First-principles data

With r²SCAN, we obtain for an ordered alloy with Al on 1 of 8 Ti sites in TiN (Fm-3m) (neutral Ti7AlN8 cell of symmetry Fm-3m) (remark: good to about 1 Å³) a volume change per Al atom relative to the pure host of -2.1 Å3.